Computed values

compound & symmetry & system & functional & remark & defect formation energy [eV] \\
\hline
CrCo$_{4}$Ga$_{3}$ & No. 123 & neutral cobalt antisite on the chromium site (CoCr), 32 atoms per supercell, pure elements as reference & r2SCAN+rVV10 & - & -0.06 \\
TiMo$_{8}$ & No. 139 & neutral titanium antisite on the molybdenum site (TiMo) (next to 6 Mo and 2 Ti), Ti-rich limit, 27-atom supercell & rev-vdW-DF2 & doubtful: it includes the strain energy of another functional's geometry & -0.38 \\
TaSnS$_{2}$Se$_{2}$ & No. 164 & neutral tantalum-site vacancy (VTa), 24 atoms per supercell, pure elements as reference & r2SCAN+D3(BJ) & - & 3.41 \\
TiPtS2Se2 & Pm & neutral Se-on-Pt antisite, 24-atom cell, from the pure elements & DFT-HSE06 & doubtful: it includes the strain energy of another functional's geometry & 2.52 \\
TaWMo$_{6}$ & No. 123 & neutral molybdenum-site vacancy (VMo) (site 1 of 3), 32 atoms per supercell, pure elements as reference & DFT-r2SCAN & - & 4.13 \\
Pb3Zr2TiO9 & P3m1 & neutral Li interstitial, 30-atom cell, from the pure elements & DFT-PBEsol & - & 0.11 \\
ScAgTe2 & R3m & neutral Sc vacancy, 28-atom cell, from the pure elements & DFT-r2SCAN & - & 5.14 \\
Hf$_{2}$Se$_{3}$ & No. 148 & neutral interstitial hydrogen ($\mathrm{H_{i}}$), Se-rich limit, 30-atom supercell & DFT-PBEsol & - & 0.19 \\
SnGe$_{2}$N$_{4}$ & No. 227 & neutral nitrogen-site vacancy (VN), 28 atoms per supercell, pure elements as reference & MACE-MPA-0 (machine-learned potential) & - & 0.90 \\
TiCuAl6 & P4/mmm & neutral B interstitial, 32-atom cell, from the pure elements & DFT-PBEsol & - & 0.68 \\
Ir$_{3}$RhAl$_{6}$ & No. 156 & neutral aluminum-site vacancy (VAl) (site 5 of 6), 30 atoms per supercell, pure elements as reference & OFR2 & - & 3.15 \\
K$_{3}$CrH$_{6}$ & No. 225 & neutral native chromium interstitial ($\mathrm{Cr_{i}}$), 40 atoms per supercell, pure elements as reference & r2SCAN+rVV10 & doubtful: it includes the strain energy of another functional's geometry & 3.35 \\